According to r2SCAN, Si [C2/m] has a smallest silicon–silicon separation d_min of 2.32 Å.
At the r2SCAN level, LiNpSeS [R3m] shows a Li–Se nearest-neighbor distance of 2.80 Å and a Np–S nearest-neighbor distance of 2.81 Å.
According to r2SCAN, K2TlAgF6 [P21/c] has a Tl–F nearest-neighbor distance of 2.18 Å, an Ag–F nearest-neighbor distance of 2.39 Å and a K–F nearest-neighbor distance of 2.64 Å.
At the r2SCAN level, BaAu5 [R32] shows a smallest gold–gold separation d_min of 2.78 Å and a Ba–Au nearest-neighbor distance of 3.14 Å.
At the r2SCAN level, Sc5Se4 [I4/m] shows a Sc–Se nearest-neighbor distance of 2.67 Å.
According to r2SCAN, CeP7 [P21/c] has a smallest phosphorus–phosphorus separation d_min of 2.16 Å and a Ce–P nearest-neighbor distance of 3.05 Å.
At the r2SCAN+rVV10 level, C18H13Br2Cl [C2] shows a C–H nearest-neighbor distance of 1.08 Å, a smallest carbon–carbon separation d_min of 1.36 Å, a C–Cl nearest-neighbor distance of 1.74 Å and a C–Br nearest-neighbor distance of 1.99 Å.
According to r2SCAN, Nd3IrO7 [P21/c] has an Ir–O nearest-neighbor distance of 1.90 Å and a Nd–O nearest-neighbor distance of 2.29 Å.
At the r2SCAN level, ScAu6Zn8 [R-3] shows an Au–Zn nearest-neighbor distance of 2.54 Å and a Sc–Au nearest-neighbor distance of 2.76 Å.
At the r2SCAN level, NiRhCuSn [F-43m] shows a Ni–Sn nearest-neighbor distance of 2.62 Å and a Rh–Cu nearest-neighbor distance of 2.62 Å.
At the r2SCAN level, AgAm5S8 [I-4] shows an Ag–S nearest-neighbor distance of 2.77 Å and an Am–S nearest-neighbor distance of 2.79 Å.
According to r2SCAN+rVV10, Sr4As3 [I-43d] has a Sr–As nearest-neighbor distance of 3.13 Å.
At the r2SCAN level, Sr3Pd2Sn4 [C2/m] shows a Pd–Sn nearest-neighbor distance of 2.73 Å, a Sr–Pd nearest-neighbor distance of 3.16 Å and a Sr–Sn nearest-neighbor distance of 3.20 Å.
At the r2SCAN+rVV10 level, Tl3Tm3NpS8 [R-3m] shows a Np–S nearest-neighbor distance of 2.70 Å, a Tm–S nearest-neighbor distance of 2.70 Å and a Tl–S nearest-neighbor distance of 3.21 Å.
According to r2SCAN+rVV10, Ru2OBr8 [C2/m] has a Ru–O nearest-neighbor distance of 1.79 Å, a smallest bromine–bromine separation d_min of 2.33 Å and a Ru–Br nearest-neighbor distance of 2.43 Å.
According to r2SCAN, Na2Li6PtO6 [R-3] has a Li–O nearest-neighbor distance of 1.90 Å, a Pt–O nearest-neighbor distance of 2.09 Å and a Na–O nearest-neighbor distance of 2.30 Å.
According to r2SCAN, Zr2Zn2InAl [P-6m2] has a Zn–Al nearest-neighbor distance of 2.56 Å, a Zn–In nearest-neighbor distance of 2.56 Å and a Zr–Zn nearest-neighbor distance of 3.00 Å.
According to r2SCAN, Zr2FeRu [P4/mmm] has a Zr–Fe nearest-neighbor distance of 2.77 Å and a Zr–Ru nearest-neighbor distance of 2.81 Å.
At the r2SCAN level, BaAuAl2 [Cmcm] shows an Au–Al nearest-neighbor distance of 2.60 Å and a Ba–Au nearest-neighbor distance of 3.44 Å.
At the r2SCAN level, WCr2Pt8 [Immm] shows a Cr–Pt nearest-neighbor distance of 2.62 Å and a W–Pt nearest-neighbor distance of 2.71 Å.
According to r2SCAN, BaUPO2 [Cmcm] has a U–O nearest-neighbor distance of 1.92 Å, a Ba–O nearest-neighbor distance of 2.79 Å and a U–P nearest-neighbor distance of 2.91 Å.
At the r2SCAN level, CsK5F6 [C2/m] shows a K–F nearest-neighbor distance of 2.57 Å and a Cs–F nearest-neighbor distance of 2.87 Å.
At the r2SCAN level, Hf2Pd2InBi [I-42d] shows a Hf–Pd nearest-neighbor distance of 2.72 Å, a Pd–In nearest-neighbor distance of 2.76 Å and a Pd–Bi nearest-neighbor distance of 2.78 Å.
According to r2SCAN, CuGaAl4Se8 [P-42m] has an Al–Se nearest-neighbor distance of 2.37 Å, a Cu–Se nearest-neighbor distance of 2.42 Å and a Ga–Se nearest-neighbor distance of 2.43 Å.
According to r2SCAN+rVV10, C20H20F6O4PS12 [P-1] has a C–H nearest-neighbor distance of 1.09 Å, a smallest carbon–carbon separation d_min of 1.36 Å, a C–O nearest-neighbor distance of 1.39 Å, a P–F nearest-neighbor distance of 1.62 Å and a C–S nearest-neighbor distance of 1.73 Å.
According to r2SCAN, La2O [P4/mmm] has a La–O nearest-neighbor distance of 2.56 Å.
According to r2SCAN+rVV10, PdSbTe [P21/c] has a Pd–Sb nearest-neighbor distance of 2.67 Å and a Pd–Te nearest-neighbor distance of 2.72 Å.
At the r2SCAN level, BPSe4 [I-4] shows a B–Se nearest-neighbor distance of 2.06 Å and a P–Se nearest-neighbor distance of 2.24 Å.
At the r2SCAN level, SrMg4In15 [P4/mmm] shows a Mg–In nearest-neighbor distance of 3.20 Å, a smallest indium–indium separation d_min of 3.23 Å and a Sr–In nearest-neighbor distance of 3.30 Å.
At the r2SCAN+rVV10 level, Ba6BiSe2Br3 [C2/m] shows a Ba–Se nearest-neighbor distance of 3.26 Å, a Ba–Br nearest-neighbor distance of 3.34 Å and a Ba–Bi nearest-neighbor distance of 3.37 Å.
At the r2SCAN level, Cs2HgB9Se9 [P-1] shows a smallest boron–boron separation d_min of 1.76 Å, a B–Se nearest-neighbor distance of 1.93 Å, a Hg–Se nearest-neighbor distance of 2.57 Å and a Cs–Se nearest-neighbor distance of 3.63 Å.
At the r2SCAN+rVV10 level, Sc4BiSb2Te [P2/m] shows a Sc–Sb nearest-neighbor distance of 2.90 Å, a Sc–Bi nearest-neighbor distance of 2.97 Å and a Sc–Te nearest-neighbor distance of 2.98 Å.